Simulation summary

formula & symmetry & system & theory & result \\
\hline
CrB-type ScGa & - & (1 0 0) facet, film thickness 4.0 Å & LDA & electronic density of states near the Fermi level (within about 0.2 eV) 1.481 states/eV per atom \\
SrCuF$_{4}$ & No. 140 & Cl atom occupying a F lattice site (ClF), substituted fraction x = 1/16 & B1WC & calculated HOMO-LUMO energy gap ΔE$_{HL}$ 3.651 eV; net μ$_{spin}$ per cell 4 μ_B; largest atomic spin magnetic moment 0.777 μ_B \\